Relaxed structures from a DFT study of the aqueous cleavage of the Si-Ge bond of SiF3-Ge(GeH3)3 (a cluster model of SiGe) by HF; 3 further explicit waters

They can include metastable forms and fragments. Learned potentials proposed many of the starting structures.

The reactants' complex (4 F, 4 Ge, 16 H, 3 O and 1 Si atoms, singlet), relaxed in B3LYP-D4 in a continuum of water:
28
pbc="F F F"
F 1.359 -1.649 0.582
Si 1.026 -1.12 -0.901
F 2.275 -0.211 -1.354
F 1.279 -2.462 -1.777
Ge -1.151 -0.317 -1.371
Ge -0.928 1.899 -2.369
Ge -2.111 -1.891 -2.972
Ge -2.439 -0.262 0.7
F 2.515 -0.282 3.885
O 3.485 1.13 1.674
O 0.894 1.095 0.807
O 0.241 0.204 3.233
H -2.289 2.326 -2.953
H -0.498 2.927 -1.303
H 0.119 1.878 -3.499
H -3.542 -1.444 -3.333
H -2.171 -3.309 -2.37
H -1.265 -1.936 -4.26
H -1.952 -1.358 1.669
H -2.301 1.11 1.384
H -3.924 -0.512 0.37
H 4.06 0.579 1.121
H 0.349 0.562 2.307
H 3.306 0.588 2.47
H 0.582 1.945 0.462
H 1.537 -0.115 3.636
H -0.312 -0.589 3.143
H 1.854 1.215 1.018

The products' complex (4 F, 4 Ge, 16 H, 3 O and 1 Si atoms, singlet), relaxed in B3LYP-D4 in a continuum of water:
28
pbc="F F F"
F -2.649 -0.453 0.91
Si -2.16 0.777 1.86
F -2.847 1.888 0.797
F -1.456 -0.345 2.924
Ge 0.32 -0.477 -1.481
Ge 1.209 1.792 -1.474
Ge 1.858 -1.954 -2.663
Ge -1.867 -0.509 -2.557
F -3.193 1.231 3.037
O 1.659 0.589 2.146
O 0.918 -1.681 2.895
O -0.663 1.521 1.711
H 0.17 2.806 -0.948
H 1.608 2.216 -2.903
H 2.465 1.892 -0.578
H 3.251 -1.959 -1.996
H 1.336 -3.407 -2.688
H 2.032 -1.485 -4.123
H -1.693 -0.419 -4.089
H -2.63 -1.813 -2.241
H -2.736 0.684 -2.11
H 1.462 -0.397 2.462
H 1.218 -1.93 3.784
H 2.141 0.552 1.299
H -0.022 -1.418 2.994
H 0.184 -0.977 -0.027
H -0.643 2.276 1.102
H 0.728 1.001 1.955

An intermediate (4 F, 4 Ge, 16 H, 3 O and 1 Si atoms, singlet), relaxed in B3LYP-D4 in a continuum of water:
28
pbc="F F F"
F -2.107 0.856 2.521
Si -1.597 -0.479 1.605
F -1.164 -1.895 0.651
F -2.91 -0.295 0.615
Ge 0.526 0.523 1.146
Ge 2.309 -1.118 0.883
Ge 1.133 2.035 2.964
Ge 0.378 1.922 -0.851
F -1.884 -1.487 2.865
O 1.198 -1.44 -2.873
O -2.737 0.027 -2.193
O -1.13 -1.937 -1.935
H 3.605 -0.447 0.376
H 2.627 -1.789 2.239
H 1.935 -2.238 -0.111
H 0.208 3.272 2.991
H 1.023 1.332 4.336
H 2.586 2.538 2.809
H -0.735 2.98 -0.684
H 0.066 1.119 -2.132
H 1.713 2.666 -1.076
H -1.075 -1.984 -0.938
H 1.862 -1.788 -2.254
H 1.323 -0.476 -2.851
H -2.25 0.835 -2.425
H -2.958 0.131 -1.247
H -0.19 -1.728 -2.301
H -1.754 -1.135 -2.129

The products' complex (4 F, 4 Ge, 16 H, 3 O and 1 Si atoms, singlet), relaxed in B3LYP-D4 in a continuum of water:
28
pbc="F F F"
F -0.417 -3.682 -2.577
Si 0.555 -2.865 -1.52
F 1.592 -2.317 -2.691
F -0.491 -3.05 -0.229
Ge -0.367 1.607 0.516
Ge -1.424 3.732 1.077
Ge 0.303 0.431 2.542
Ge 1.492 1.977 -1.015
F 1.474 -4.173 -1.105
O -0.457 -1.268 -1.9
O 1.595 -1.8 -0.321
O -2.593 -1.72 1.107
H -0.433 4.619 1.858
H -1.852 4.487 -0.199
H -2.673 3.506 1.954
H 1.452 1.179 3.247
H 0.803 -1.001 2.232
H -0.88 0.3 3.522
H 2.407 3.099 -0.483
H 0.98 2.375 -2.415
H 2.375 0.717 -1.189
H -0.865 -0.764 -1.169
H -0.04 -0.619 -2.494
H -1.865 -2.164 0.635
H 1.984 -0.971 -0.665
H 1.213 -1.595 0.555
H -2.438 -0.778 0.942
H -1.43 0.738 -0.212

An intermediate (4 F, 4 Ge, 16 H, 3 O and 1 Si atoms, singlet), relaxed in B3LYP-D4 in a continuum of water:
28
pbc="F F F"
F 2.142 -0.108 1.01
Si 1.761 -1.1 2.169
F 0.569 -2.076 1.855
F 1.258 -0.185 3.36
Ge -1.369 0.148 -0.261
Ge -2.645 0.021 1.859
Ge -3.215 1.065 -1.639
Ge -0.324 2.351 0.218
F 3.02 -1.866 2.728
O 1.005 -1.454 -1.721
O 2.217 0.713 -2.336
O 2.521 -2.613 0.058
H -3.617 -1.195 1.904
H -3.539 1.249 2.202
H -1.731 -0.162 3.105
H -2.724 1.591 -3.021
H -4.298 0.004 -1.993
H -4.014 2.255 -1.029
H 0.744 2.735 -0.859
H 0.467 2.399 1.557
H -1.257 3.598 0.27
H 1.591 -1.947 -1.052
H 1.747 1.434 -1.877
H 0.182 -1.099 -1.21
H 1.514 -0.602 -2.006
H 2.167 0.937 -3.279
H 3.461 -2.532 -0.177
H 2.366 -3.566 0.165
